Compound	Space group	Theory	net magnetic moment μ [μB/atom]
D022 niobium trialuminide	I4/mmm, No. 139	r²SCAN+rVV10	0.00
Bi2Cr5O18	C2	r²SCAN+rVV10	0.00
orthorhombic yttrium(III) selenide (Y2Se3)	Pnma, No. 62	r²SCAN+rVV10	0.00
monoclinic K2Ta2MoTeO12	C2, No. 5	DFT-HSE06	0.00